Computed values

crystal  symmetry  case  functional  remark  highest-frequency Γ mode without LO–TO splitting [cm^-1]  experimental value
Nb5Ni2  I4/mmm  -  MACE-MPA-0 (machine-learned potential)  without LO-TO splitting  220  -
L10 FeNi  -  -  PBEsol  without LO-TO splitting  302  -
Al3CuCo3Ag  P4mm, no. 99  -  MACE-MPA-0 (machine-learned potential)  without LO-TO splitting  342  -
Al6Si5  R-3c, no. 167  -  PBEsol  without LO-TO splitting  433  -
Ni7Co  I4/mmm, no. 139  -  EAM (force field)  without LO-TO splitting  319  -
Mg3CdN2O  P4/mmm  -  CHGNet 0.3.0 (machine-learned potential)  without LO-TO splitting  553  -
Sn2Cd3Se3Te2  R-3m  -  PET-MAD-S 1.6 (machine-learned potential)  without LO-TO splitting  152  -
Al2FeSn4O  P-3m1, no. 164  -  SevenNet-l3i5 (machine-learned potential)  without LO-TO splitting  252  -
C6H9AlF3NO  P2_1/c, no. 14  -  SevenNet-l3i5+D3(BJ) (machine-learned potential)  without LO-TO splitting  3636  -
Pt5Ta3  Cmmm, no. 65  -  PET-OMat-S (machine-learned potential)  without LO-TO splitting  172  -
Li3SbO4  C2/m  -  MACE-MPA-0+D3(BJ) (machine-learned potential)  without LO-TO splitting  679  -
Ni5Pt2Co  Cmmm, no. 65  -  PET-OMat-S (machine-learned potential)  without LO-TO splitting  268  -
Al2MgCo4Mn  Pmmm, no. 47  -  PET-OMat-S (machine-learned potential)  without LO-TO splitting  399  -
Pt8WNb3  Immm, no. 71  -  SevenNet-l3i5 (machine-learned potential)  without LO-TO splitting  205  -
Ag3In2Sn3  R-3m  -  LDA  without LO-TO splitting  201  -
TiNb7  I4/mmm, no. 139  -  HSEsol  without LO-TO splitting  227  -
BeO  P42/mnm  +1% biaxial strain in the (001) plane  PBEsol  without LO-TO splitting  961  unstrained BeO (bromellite, P63mc): highest zone-centre phonon 1097 cm⁻¹ (Raman)
C3H6N8O  P21/c  at 2 GPa  PET-OMat-S+D3(BJ) (machine-learned potential)  without LO-TO splitting  3327  -
ordered Au3In0.5Al0.5  P4/mmm, no. 123  -  PBEsol  without LO-TO splitting  197  -
TlAlIn6La8  Fmm2, no. 42  -  PET-MAD-S 1.6 (machine-learned potential)  without LO-TO splitting  228  -
ordered Mg0.5Zn0.5PbTe2  I-4, no. 82  -  PET-OMat-S (machine-learned potential)  without LO-TO splitting  223  -
CoGaGe  P4/nmm  -  PBEsol  without LO-TO splitting  278  -
V3In  Cmcm  -  PBEsol  without LO-TO splitting  301  -
Al4Ga2InSc3Sb10  C2, no. 5  -  PET-MAD-S 1.6 (machine-learned potential)  without LO-TO splitting  322  -
La3Pd4Cu4  Immm  -  PBEsol  without LO-TO splitting  210  -
cubic perovskite barium metasilicate  -  -  GAM  without LO-TO splitting  470  -
TaRu4Al3  P4/mmm  -  PET-OMAD-S (machine-learned potential)  without LO-TO splitting  341  -
AlFe3Ti2  P4/mmm, no. 123  -  PET-OMat-S (machine-learned potential)  without LO-TO splitting  364  -
CuV2  Fmmm, no. 69  -  WC  without LO-TO splitting  301  -
Bi3Ga3Au4  P3m1, no. 156  -  PET-OMAD-S (machine-learned potential)  without LO-TO splitting  166  -
PtSrH4  Immm, no. 71  -  HISS  without LO-TO splitting  2205  -
TaTiRu10  Pmmm  -  SevenNet-0 (machine-learned potential)  without LO-TO splitting  223  -